{"formula": "Mg4Hg11TiSe16", "sg": "I-42m", "xc": "r2SCAN+rVV10", "formation energy per atom [eV atom⁻¹]": -0.56}
{"formula": "Ti2Ta2Ni2C", "sg": "I-4m2", "xc": "r2SCAN", "formation energy per atom [eV atom⁻¹]": -0.52}
{"formula": "KCuTe", "sg": "P63/mmc", "xc": "r2SCAN+rVV10", "elongation of the equilibrium morphology": 1.01, "ECS flatness": 1, "weighted surface energy γ̄ (Wulff shape) [J m-2]": 0.47, "formation energy at a particle size of 5 nm [eV atom⁻¹]": -0.582, "particle sphericity from the Wulff construction": 0.938}
{"formula": "TlHfF5", "sg": "P21/c", "xc": "r2SCAN", "incompressibility [GPa]": 53}
{"formula": "SrMnN2", "sg": "P21/c", "xc": "r2SCAN", "shear modulus G [GPa]": 28, "elastic modulus (E) [GPa]": 75}
{"formula": "ilmenite NaBiO3", "sg": "R-3", "xc": "r2SCAN+rVV10", "total magnetic moment per atom [Bohr magnetons per atom]": 0.00}
{"formula": "YBO3", "sg": "Pnma", "case": "(101) surface", "xc": "r2SCAN+rVV10", "specific surface energy [J m-2]": 0.98}
{"formula": "TiMnFe4", "sg": "P-3m1", "xc": "r2SCAN", "incompressibility [GPa]": 122}
{"formula": "In31HfTe16S32", "sg": "P1", "case": "(11-1) surface", "xc": "r2SCAN+rVV10", "specific surface energy [J m-2]": 0.47}
{"formula": "Sr2PtTe", "sg": "Fm-3m", "xc": "r2SCAN", "formation energy per atom [eV atom⁻¹]": -1.21}
{"formula": "double perovskite barium manganese tungstate", "case": "neutral O vacancy defect (VO), O-rich", "xc": "r2SCAN+U", "ΔEf [eV]": 5.83}
{"formula": "Ga2GeSe", "sg": "I-42d", "xc": "rev-vdW-DF2", "total magnetic moment per atom [Bohr magnetons per atom]": 0.00}
{"formula": "CaIn2Se4(210) surface", "sg": "Fddd", "xc": "r2SCAN+rVV10", "specific surface energy [J m-2]": 0.49}
{"formula": "dysprosium(III) sulfide", "sg": "Pnma", "measured": "band gap 1.77 eV (orthorhombic)", "xc": "HSE06", "remark": "4f levels left out", "calculated band gap [eV]": 1.48}
{"formula": "ZrAl2", "sg": "Fd-3m", "case": "(110) surface", "xc": "r2SCAN", "specific surface energy [J m-2]": 1.78}
{"formula": "Fe2Rh5Ge", "sg": "Pbam", "xc": "r2SCAN", "shear modulus G [GPa]": 96, "elastic modulus (E) [GPa]": 252}
{"formula": "Mn15Ni16Ag", "sg": "Fm-3m", "case": "(100) surface", "xc": "r2SCAN", "specific surface energy [J m-2]": 2.05}
{"formula": "Cu2SiTe2Se(100) surface", "sg": "Imm2", "xc": "RPBE", "remark": "relaxed again to a volume 8% larger than its try's", "RPBE adsorption energy of H [eV]": -0.27, "OOH adsorption energy (RPBE) [eV]": 2.804, "DFT-RPBE adsorption energy of atomic hydrogen minus that of OOH [eV]": -3.07}
{"formula": "Li3FeO3", "sg": "Pnma", "xc": "r2SCAN+U", "total magnetic moment per atom [Bohr magnetons per atom]": 0.00}
{"formula": "Sc2Al(0001) surface", "sg": "P63/mmc", "xc": "r2SCAN", "workfunction [eV]": 3.04}
{"formula": "LiGe3P3", "sg": "Pmc21", "xc": "G0W0@r2SCAN (with r2SCAN's spin-orbit coupling added)", "calculated lowest direct energy gap at the G0W0 level including spin–orbit interaction [eV]": 2.02, "calculated energy difference between the lowest direct and fundamental quasiparticle gaps (G₀W₀ including spin–orbit coupling) [eV]": 0.35}
{"formula": "Ba6Ga2O8(O2)", "sg": "I4/m", "xc": "r2SCAN", "EST (electron) [eV]": 1.53, "self-trapped electron level depth [eV]": 3.19}
{"formula": "RbNaSe2O7", "sg": "P-1", "xc": "G0W0@r2SCAN", "calculated difference between the direct and fundamental G0W0 band gaps without excitonic effects [eV]": 0.05}
{"formula": "C6O3N6(11-1) surface", "sg": "P21", "xc": "r2SCAN+rVV10", "specific surface energy [J m-2]": 0.15}